First-principles data

Within DFT (PBEsol), CoCuSi2 (space group Pmn21) is found to have a density of states within about 0.2 eV of the Fermi level of 0.352 states/eV per atom.
Within r2SCAN meta-GGA, the (110) surface of RuNiAl2 (space group P4/mmm) (6.3 Å film) is found to have a density of states within about 0.2 eV of the Fermi level of 0.426 states/eV per atom.
The (111) surface of Au (space group Fm-3m) (11.8 Å film) was studied in PBEsol+D3(BJ), where its density of states within about 0.2 eV of the Fermi level equals 0.299 states/eV per atom.
SnSeTe(11-20) (space group P3m1) (d_slab = 8.3 Å) was studied in DFT (PBEsol), where its density of states within about 0.2 eV of the Fermi level equals 0.455 states/eV per atom.
The (100) surface of Ti2BC (space group P21/m) (8.7 Å film) was studied in rev-vdW-DF2, where its density of states within about 0.2 eV of the Fermi level equals 0.356 states/eV per atom.
SrCu2Sb2(100) (space group P4/nmm) (d_slab = 11.3 Å) was studied in DFT-LDA, where its density of states within about 0.2 eV of the Fermi level equals 0.315 states/eV per atom.
The (110) surface of NbNi2Al (space group Fm-3m) (6.3 Å film) was studied in DFT (PBEsol), where its density of states within about 0.2 eV of the Fermi level equals 0.955 states/eV per atom.
Ag(111) (space group Fm-3m) (d_slab = 18.7 Å) was studied in rev-vdW-DF2, where its density of states within about 0.2 eV of the Fermi level equals 0.275 states/eV per atom.
NiCu (space group Pm-3m) was studied in DFT-LDA (remark: doubtful), where its density of states within about 0.2 eV of the Fermi level equals 1.193 states/eV per atom and its spin polarisation near the Fermi level equals -54.16 %.
The (010) surface of CuAu (space group C2/m) (9.6 Å film) was studied in DFT (PBE), where its density of states within about 0.2 eV of the Fermi level equals 0.311 states/eV per atom.
Within r2SCAN meta-GGA, ThRu2Ge2(100) (space group I4/mmm) (d_slab = 4.2 Å) is found to have a density of states within about 0.2 eV of the Fermi level of 0.822 states/eV per atom.
A nanosheet of TiOCl (space group Pmmn) (thickness of 2 layers) was studied in rVV10, where its density of states within about 0.2 eV of the Fermi level equals 0.554 states/eV per atom.
MoGeSi(110) (space group I4mm) (d_slab = 9.3 Å) was studied in DFT (PBEsol), where its density of states within about 0.2 eV of the Fermi level equals 0.564 states/eV per atom.
Within DFT (PBEsol), WRuO4(010) (space group Cmmm) (d_slab = 6.8 Å) is found to have a density of states within about 0.2 eV of the Fermi level of 0.541 states/eV per atom.
Within optB88-vdW, CaAgZn(001) (space group C2/m) (d_slab = 15.9 Å) is found to have a density of states within about 0.2 eV of the Fermi level of 0.513 states/eV per atom.
Within DFT (PBEsol), L11 CoPt(11-20) (d_slab = 8.0 Å) is found to have a density of states within about 0.2 eV of the Fermi level of 1.288 states/eV per atom, a spin polarisation near the Fermi level of -66.45 % and a largest spin moment on one atom of 2.012 μB.
A slab model of the (100) surface of MgSn (≈11-Å-thick layer, indices in the ordered crystal's lattice basis) was studied in PBE+SOC, where its density of states within about 0.2 eV of the Fermi level equals 0.430 states/eV per atom.
A slab model of the (110) surface of LiAg (thickness: approx. 11 Å) was studied in PW91, where its density of states within about 0.2 eV of the Fermi level equals 0.306 states/eV per atom.
Within PBE+D3(BJ), a sheet of TaS2 (space group R-3m) (4 layers) is found to have a density of states within about 0.2 eV of the Fermi level of 0.479 states/eV per atom.
Pt3Ge(010) (space group C2/m) (d_slab = 11.7 Å) was studied in DFT (PBEsol), where its density of states within about 0.2 eV of the Fermi level equals 0.605 states/eV per atom.
Ta2VN3(10-11) (space group P-62m) (d_slab = 7.2 Å) was studied in DFT (PBE), where its density of states within about 0.2 eV of the Fermi level equals 0.484 states/eV per atom.
The (110) surface of RhCuAl2 (space group P4/mmm) (4.2 Å film) was studied in DFT (PBE), where its density of states within about 0.2 eV of the Fermi level equals 0.583 states/eV per atom.
Within DFT-LDA, V3B2 (space group P4/mbm) is found to have a density of states within about 0.2 eV of the Fermi level of 0.368 states/eV per atom.
Within WC, the (0001) surface of Fe3Sn (space group P63/mmc) (4.3 Å film) is found to have a density of states within about 0.2 eV of the Fermi level of 1.166 states/eV per atom, a spin polarisation near the Fermi level of -62.11 % and a largest spin moment on one atom of 2.567 μB.